Compound  Symmetry  Case  Functional  Result
CaO₃Tc  R3̄c  transition: Néel  r2SCAN fit to orders  mean-field T_N from exchange constants fitted to magnetic orderings 1050 K; θCW (fit to energies of magnetic configurations) -1340 K; spin-wave bandwidth from exchange constants fitted to magnetic orderings 184 meV; magnon speed from a fit to the energies of magnetic configurations 58.5 km s⁻¹
Fe₂O₅V  C2/c  transition: Néel  r2SCAN+U fit to orders  mean-field T_N from exchange constants fitted to magnetic orderings 422 K; θCW (fit to energies of magnetic configurations) -188 K; spin-wave bandwidth from exchange constants fitted to magnetic orderings 59 meV; magnon speed from a fit to the energies of magnetic configurations 15.1 km s⁻¹
NiO₄Te  P2₁/c  transition: Néel  r2SCAN+U fit to orders  mean-field T_N from exchange constants fitted to magnetic orderings 65 K; θCW (fit to energies of magnetic configurations) -61 K; spin-wave bandwidth from exchange constants fitted to magnetic orderings 18 meV; magnon speed from a fit to the energies of magnetic configurations 7.9 km s⁻¹
TlCuFe2Se2S2  I-4m2  transition: Néel  r2SCAN fit to orders  mean-field T_N from exchange constants fitted to magnetic orderings 1559 K; θCW (fit to energies of magnetic configurations) -1820 K